Within r2SCAN, Au3Ag9Pd2Mg2 in Amm2 is found to have an electronic DOS in a window of about ±0.4 eV centered on the Fermi energy of 0.313 states/eV per atom and a mixing energy relative to MgPdAu6 and MgPdAg6 in the I4/mmm structure of -5.867 meV atom⁻¹.